First-principles data

| formula | space group | functional | cell volume per atom [A^3/atom] |
|---|---|---|---|
| TiSi3O8 | #5 | SevenNet-0 (machine-learned potential) | 18.1 |